DFT results

crystal  symmetry  case  functional  remark  result
Al2TeSe  R3m  sheet, 2 layers  PBE+D3(BJ)  -  mean nearest-neighbor separation 2.550 angstrom; distance between the outermost atomic planes 13.32 angstrom; average spacing between adjacent layers 8.309 angstrom
Ge2Si  P-1  neutral Ge vacancy (site 2 of 4), 24-atom cell, Ge-rich  rSCAN  doubtful: it includes the strain energy of another functional's geometry  E_form 2.8 eV
platinum palladium telluride PtPdTe4  P2_1/c  (001) facet, slab thickness = 9.9 Å  PBE  -  surface energy 0.3 J/m²
ordered Si0.5Sn0.5  Pmma  (100) facet, film thickness: 4.1 Å, termination: H  LDA  -  computed lowest direct bandgap 1.856 eV